| crystal | symmetry | system | functional | remark | result |
|---|---|---|---|---|---|
| monoclinic indium niobate | P2/c | - | DFT (r2SCAN) | - | u_rms(In) along a at 298 K 0.066 Å; root-mean-square displacement of indium atoms along b at 298 K 0.070 Å; rms displacement of In along c at 298 K 0.066 Å; u_rms(Nb) along a at 298 K 0.064 Å; root-mean-square displacement of niobium atoms along b at 298 K 0.062 Å; rms displacement of Nb along c at 298 K 0.060 Å |
| hexagonal Cs3Mo2Br9 | P63/mmc | - | r2SCAN+U+rVV10 and HSE06 | - | ion-clamped dielectric constant 3.44; ionic permittivity 2.26; refractive index (RI) 1.85; Δn 0.074; sub-gap reflectivity R 0.090; electronic part of the polarisability (αel) 50.2 Å³ per formula unit |
| monoclinic Ba2GaSnP | P21/m | - | r2SCAN+rVV10 | - | u_rms(Ba) along a at 298 K 0.128 Å; root-mean-square displacement of barium atoms along b at 298 K 0.110 Å; rms displacement of Ba along c at 298 K 0.111 Å; u_rms(Ga) along a at 298 K 0.111 Å; root-mean-square displacement of gallium atoms along b at 298 K 0.108 Å; rms displacement of Ga along c at 298 K 0.127 Å |
| orthorhombic MgCd2S3 | Imm2 | - | DFT (r2SCAN) | - | dν/dP of the highest-wavenumber mode 9.4 cm-1/GPa; mode Grüneisen parameter γ(ω_max) 1.68; smallest Gruneisen parameter of phonon modes at 50 cm-1 and above -1.7; K 60 GPa |
| tetragonal SrAg4In8 | I4/mmm | - | DFT (r2SCAN) | - | free-carrier plasma frequency 5.3 eV; Fermi velocity vF (rms) 0.89 ×10⁶ m/s; D(EF) including both spins 0.31 per eV per atom; dimensionless electron–phonon coupling (EPC) strength λ 0.55; transport electron-phonon coupling constant 0.55; λtr-weighted median phonon energy 6.9 meV |
| KPrPdO3 | C2/m | holes | r2SCAN + spin-orbit coupling | The undoped crystal's own electrons and holes change the coefficient by 10 μV/K or more up to 10¹⁸ per cm³ at 600 K and up to 10²⁰ at 900 K, and the second set's often at heavier doping and lower temperature too. Those values, of which some even have their sign reversed, hang on the gap, and on giving electrons and holes the same relaxation time. r2SCAN usually makes a gap too narrow. In the DFT code and without spin-orbit coupling, HSE06 gives these bands a gap of 2.33 eV | absolute Seebeck coefficient S(T = 900 K) at doping level N = 1e+18 cm⁻³ -361 μV K⁻¹; absolute Seebeck coefficient S(T = 900 K) at doping level N = 1e+19 cm⁻³ -21 μV K⁻¹; absolute Seebeck coefficient S(T = 900 K) at doping level N = 1e+20 cm⁻³ 408 μV K⁻¹; absolute Seebeck coefficient S(T = 900 K) at doping level N = 1e+21 cm⁻³ 224 μV K⁻¹ |
| Sr2NbN3 | C2/c | - | DFT (r2SCAN) | - | vibrational contribution to the free energy at 50 K 56 meV/atom; vibrational contribution to the free energy at 100 K 54 meV/atom; vibrational contribution to the free energy at 200 K 41 meV/atom; vibrational contribution to the free energy at 298 K 19 meV/atom; vibrational contribution to the free energy at 600 K -85 meV/atom; vibrational contribution to the free energy at 1000 K -280 meV/atom |
| high-temperature Ru2Ge3 | - | conduction-band electrons | r2SCAN + spin-orbit coupling | The undoped crystal's own electrons and holes change the coefficient by 10 μV/K or more up to 10¹⁹ per cm³ at 600 K and up to 10²⁰ at 900 K, and the second set's often at heavier doping and lower temperature too. Those values, of which some even have their sign reversed, hang on the gap, and on giving electrons and holes the same relaxation time. HSE06 gives these bands a gap of 0.78 eV | absolute Seebeck coefficient S(T = 900 K) at doping level N = 1e+18 cm⁻³ 193 μV K⁻¹; absolute Seebeck coefficient S(T = 900 K) at doping level N = 1e+19 cm⁻³ 77 μV K⁻¹; absolute Seebeck coefficient S(T = 900 K) at doping level N = 1e+20 cm⁻³ -361 μV K⁻¹; absolute Seebeck coefficient S(T = 900 K) at doping level N = 1e+21 cm⁻³ -212 μV K⁻¹ |